Simulation summary

With DFT (r2SCAN), we obtain for LaVO4 (space group I41/a) (remark: doubtful: it includes the strain energy of another functional's geometry) a ΔHf of -3.3 eV/atom. Calculations on H4PbNCl3 (space group R3) with MS0 yield a ΔHf of -0.8 eV/atom. Calculations on tetragonal BaAuSn3 (space group I4mm) with r2SCAN+rVV10 yield a ΔHf of -0.6 eV/atom. With DFT (r2SCAN), we obtain for trigonal Ga4Al2PSb5 (space group P3m1) a ΔHf of -0.2 eV/atom. Calculations on cubic W3Cu (space group Pm-3n) with DFT (PBEsol) yield a ΔHf of 0.3 eV/atom. With DFT (PBEsol), we obtain for monoclinic Lu2AlInO6 (space group P21/c) a ΔHf of -2.9 eV/atom. With hybrid DFT (HSE06), we obtain for rhombohedral Cu3VS3Se (space group R3m) a ΔHf of -0.7 eV/atom. Calculations on orthorhombic HgTa2O6 (space group Imm2) with AM05 yield a ΔHf of -2.3 eV/atom. Calculations on trigonal Ti3VAl2N2 (space group P3m1) with PET-MAD-S 1.6 (machine-learned potential) yield a ΔHf of -1.2 eV/atom. Calculations on monoclinic Rb2InLaS4 (space group P2/m) with SevenNet-l3i5 (machine-learned potential) yield a ΔHf of -1.4 eV/atom. Calculations on hR24-WB3 (space group R-3m) with DFT (r2SCAN) yield a ΔHf of -0.3 eV/atom. With PET-OMat-S (machine-learned potential), we obtain for rhombohedral Rb4PI (space group R-3m) a ΔHf of -0.6 eV/atom. With DFT (PBEsol), we obtain for rhombohedral GdAlO3 (gadolinium aluminate) (space group R-3c) a ΔHf of -3.4 eV/atom. Experiment gives GdAlO3 (perovskite, Pnma) a formation enthalpy of -1785 kJ/mol, or -3.7001 eV/atom (298 K). Calculations on ZrTiCSe (space group R3m) with RPA@r2SCAN (remark: doubtful: it includes the strain energy of another functional's geometry) yield a ΔHf of -1.2 eV/atom. With DFT (r2SCAN), we obtain for AuSnAs (space group P3m1) a ΔHf of 0.0 eV/atom. Calculations on rhombohedral VMo2N3 (space group R32) with DFT (PBEsol) yield a ΔHf of -0.8 eV/atom.